## polar orthorhombic (Pca21) ZrO2 with N on 1.56% of the anion sites and F on 1.56% of the anion sites, Zr32O62NF cell at its equilibrium lattice parameters
r²SCAN results
remark: not checked against measurements
B_VRH: 207 GPa
G_H: 106 GPa

## an O vacancy with added 2 F near the interface of SiO2 on the polar faces of GaN, 0.7 Å into the amorphous SiO2 from interface 1, the Ga face, (0001), of GaN against SiO2
r²SCAN results
remark: one site in one model; not checked against measurements
energy of reaction for passivation, with the atomic chemical potential fixed by F2 molecules and E_F at the centre of the GaN band gap (negative if energy is released): -9.52 eV
passivation reaction energy (negative if exothermic) from 2 HF, releasing H2 (Fermi level at mid-gap of GaN): -3.89 eV